LAK predicts that a stack of monoclinic HfO2(001) between Ti3AlC(001) electrodes (interface 1) (remark: one small model of the interface; the same calculation in HSE06 failed its lab check on electron barriers) has a metal/oxide valence band offset, EF − EV(oxide) of 4.11 eV.
DFT-HSE06 gives a stack of amorphous ZrO2 between TiN(001) electrodes (interface 2) (remark: one small model of the interface; this method failed its lab check on electron barriers) a metal/oxide valence band offset, EF − EV(oxide) of 4.05 eV.
LAK gives a stack of monoclinic HfO2(001) between TiN(111) electrodes (interface 1) (remark: one small model of the interface; the same calculation in HSE06 failed its lab check on electron barriers) a metal/oxide valence band offset, EF − EV(oxide) of 4.22 eV.
LAK gives a TiN(001)/a-SiO2/TiN(001) stack with 1.7 × 10¹⁴ cm⁻² of additional O (interface 2) (remark: one small model of the interface; the same calculation in HSE06 failed its lab check on electron barriers) a metal/oxide valence band offset, EF − EV(oxide) of 3.92 eV.
LAK gives a Ru(0001)/a-SiO2/Ru(0001) stack with 1.1 additional O atoms per nm² (interface 2) (remark: one small model of the interface; the same calculation in HSE06 failed its lab check on electron barriers) a metal/oxide valence band offset, EF − EV(oxide) of 3.51 eV.
DFT-r2SCAN predicts that a stack of monoclinic HfO2(001) between TaC(001) electrodes (interface 1) (remark: one small model of the interface; the same calculation in HSE06 failed its lab check on electron barriers) has a metal/oxide valence band offset, EF − EV(oxide) of 4.01 eV.
LAK predicts that a stack of amorphous Al2O3 between Pt(111) electrodes (interface 1) (remark: one small model of the interface; run without spin; the same calculation in HSE06 failed its lab check on electron barriers) has a metal/oxide valence band offset, EF − EV(oxide) of 1.80 eV.
DFT-r2SCAN gives a stack of monoclinic HfO2(010) between Mo(110) electrodes (interface 2) (remark: one small model of the interface; the same calculation in HSE06 failed its lab check on electron barriers) a metal/oxide valence band offset, EF − EV(oxide) of 3.44 eV.
DFT-PBEsol predicts that a stack of amorphous SiO2 between Mo(110) electrodes with 1.8 more O per nm² (interface 1) (remark: one small model of the interface; the same calculation in HSE06 failed its lab check on electron barriers) has a metal/oxide valence band offset, EF − EV(oxide) of 3.28 eV.
DFT-HSE06 gives a stack of orthorhombic Hf0.5Zr0.5O2 between W(001) electrodes (interface 1) (remark: one small model of the interface; this method failed its lab check on electron barriers) a metal/oxide valence band offset, EF − EV(oxide) of 4.48 eV.
LAK predicts that a Mo(110)/amorphous Al2O3/Mo(110) MIM structure (interface 1) (remark: one small model of the interface; the same calculation in HSE06 failed its lab check on electron barriers) has a metal/oxide valence band offset, EF − EV(oxide) of 2.86 eV.
DFT-PBEsol predicts that a Pt(111)/amorphous SiO2/Pt(111) MIM structure (interface 2) (remark: one small model of the interface; the same calculation in HSE06 failed its lab check on electron barriers) has a metal/oxide valence band offset, EF − EV(oxide) of 2.29 eV.
DFT-PBEsol gives a W(110)/a-SiO2/W(110) stack with 1.8 additional O atoms per nm² (interface 2) (remark: one small model of the interface; the same calculation in HSE06 failed its lab check on electron barriers) a metal/oxide valence band offset, EF − EV(oxide) of 3.44 eV.